First-principles data

[PBEsol on HSE06 geometries] hexagonal BN, magnesium substituting for boron, at the measured lattice, charge +1, spin 1, about C3v symmetry, nucleus: B with 3 N at 1.44 to 1.45 Å, 2.78 Å from the atom with the most spin, mean of 3 alike: isotropic component of the boron-11 hyperfine interaction = -1.11 MHz, b(¹¹B) (A∥ = a + 2b) = 0.35 MHz, ¹¹B quadrupolar coupling constant CQ = 3.45 MHz, Voronoi spin population of the atom = 0.002 electrons